Computed values

* clean Si(001)-2×1 with its outermost two layers replaced by Ge, reaction SiH3CH3(g) → SiH2CH3* + H* (dissociative adsorption) at the two atoms of one dimer (bare Ge and bare Ge), 2.36 nm² simulation cell: r2SCAN+rVV10 r(Si-Ge), bond formed, in the product geometry 2.37 angstrom, r(H-Ge), bond formed, in the product geometry 1.54 angstrom